{"formula": "Si2Cl6* → SiCl2SiCl3* + Cl* step on Si-terminated NbSi2(10-12) at a CH3 precoverage of 6.5 nm⁻²", "case": "1.53 nm² cell", "xc": "r²SCAN+rVV10//rev-vdW-DF2", "remark": "the same calculation in rev-vdW-DF2 missed its lab check on clean surfaces' barriers; the surface itself rearranges; the layer rearranges into a higher form than its reference, and a lower one may exist; may include a further rebuilding of the surface; any barrier to entering the layer is left out; no saddle, and the path may rise further", "energy of the highest point on the proposed path relative to the gas-phase reactant [eV]": 1.41}